We ran r2SCAN+rVV10 on BaAcPSe in R3m, rhombohedral and found that its convex hull distance ΔE_hull is 65 meV/atom, its cohesive energy is 5.08 eV atom⁻¹, its mass per unit volume is 5.85 g/cm³ and its formation energy per atom including spin-orbit coupling is -2.004 eV atom⁻¹. We ran DFT (r2SCAN) on BaVNiP2 in I-4m2, tetragonal and found that its bulk modulus is 78 GPa.